First-principles data

crystal	symmetry	system	method	remark	result	lab value
Al6AuCu4Pd	I4/mmm	-	SevenNet-l3i5 (machine-learned potential)	-	largest normal-mode wavenumber at the simulation cell's Brillouin-zone center 273.1 1/cm	-
CrAlF6	R-3	(11-20) surface, 9.9 Å film	HSE06	-	electron affinity 5.7 eV	-
Mn5MoV4	P4/mmm	-	PET-OMat-S (machine-learned potential)	-	bulk modulus K 221 GPa	-
FeCN2 (iron(II) carbodiimide)	P63/mmc	(11-20) face, 6.1-Å-thick slab	r²SCAN	not the ground state; doubtful	surface formation energy 0.6 J m⁻²	-
Ca3Al2O6 (tricalcium aluminate)	I4/mmm	(101) face, 10.8-Å-thick slab	r²SCAN	-	surface formation energy 1.1 J m⁻²	-
Al8CoCuRu6	P4/mmm	neutral ruthenium vacancy (VRu) (site 4 of 4), 32-atom supercell, elemental reference states	LDA	doubtful: it includes the strain energy of another functional's geometry	defect formation enthalpy ΔH_f 1.2 eV	-
HgSb4Sn2Zn	I-4	iron incorporated on the tin sublattice (FeSn) (site 2 of 2), 1 out of 8	PET-OMat-S (machine-learned potential)	-	substitutional energy 1.6 eV	-
ZnBi2F8	C2/m	Cl substituting for F (next to 1 Bi and 1 Zn), 1 in 32	HSE06	doubtful: two programs disagree under PBEsol	unit-cell parameter a 10.06 Å; c-axis lattice parameter 4.881 Å; ΔV_atom/V_atom 1.801 %	-
Pb4Se5Sr2Te	C2	-	GLLB-SC	doubtful	average electron effective mass 0.25 mₑ	-
Fe3Mn3Ni4(110) slab	P4/mmm	3.5-Å-thick slab	MEAM (force field)	-	surface formation energy 1.9 J m⁻²	-
MnRh3Ti4(110) slab	P4/mmm	4.2-Å-thick slab	r²SCAN	-	surface formation energy 2.2 J m⁻²	-
Re3As7	Im-3m	Ge substituting for As (next to 1 As and 3 Re), 1 in 28	LDA	doubtful: it includes the strain energy of another functional's geometry	substitutional energy -0.6 eV	-
Al4GeN6Zn	Cm	neutral nitrogen vacancy (VN) (site 3 of 4), 36-atom supercell, elemental reference states	MACE-MPA-0+D3(BJ) (machine-learned potential)	-	defect formation enthalpy ΔH_f 3.5 eV	-
AlSc2Si2	Immm	neutral silicon vacancy (VSi), 40-atom supercell, elemental reference states	optB88-vdW	doubtful: it includes the strain energy of another functional's geometry	defect formation enthalpy ΔH_f 1.7 eV	-
Co (cobalt)	Fm-3m	-	MVS	-	theoretical E_gap 0.0 eV	band gap 0 eV (A1, metallic, no gap)
CuNb2O6 (copper niobate)	-	slab cut parallel to the (100) plane, ≈11-Å-thick layer, indices in the ordered crystal's lattice basis	HSE06	not the ground state	theoretical E_gap 3.1 eV	-
Ce2InPd2(100) slab	P4/mbm	3.8-Å-thick slab	PBEsol+SOC	-	theoretical E_gap 0.0 eV	-
Cr3Si-type triniobium aluminide	-	-	HSE06	-	volume per atom 17 Å^3/atom	-
AsGaIn4PSb3	Pm	-	r²SCAN	-	ΔH_f -0.3 eV/atom	-
kesterite CZTSe	I-4	iodine incorporated on the selenium sublattice (ISe), 1 out of 20	r²SCAN	-	unit-cell parameter a 5.739 Å; c-axis lattice parameter 11.47 Å; mean distance between the dopant and its 4 nearest neighbours 2.804 Å; ΔV_atom/V_atom 2.237 %	-
NbPd6Sb	P4/mmm	-	HSE06	-	theoretical E_gap 0.0 eV	-
cation-ordered rock-salt lithium orthoniobate	-	sulfur incorporated on the oxygen sublattice (SO) (next to 3 Li and 3 Nb), 1 out of 16	r²SCAN	-	theoretical largest spacing between adjacent energy levels near the Fermi level 3.552 eV; theoretical highest occupied to lowest unoccupied eigenvalue gap 3.552 eV	-
Cu3Si (tricopper silicide)	P63/mmc	(0001) face, 6.1-Å-thick slab	BEEF-vdW	doubtful	DOS within ~0.2 eV of E_F 0.350 states/eV per atom	-
AsPSe8Ti2	C2/m	-	rev-vdW-DF2	-	ΔH_f -0.6 eV/atom	-